Computed values

1. the Σ3 (112)[1-10] symmetric tilt grain boundary in fcc Ir, pulled along its normal at 0 K with the lateral lattice held, 32-site bicrystal 2.7 Å across at its narrowest with boundaries 13 Å apart, 450 eV cutoff: r2SCAN mean lateral stress (at the highest normal stress, tension positive) 20.0 GPa, shear stress on the boundary plane (at the highest normal stress) 0.0 GPa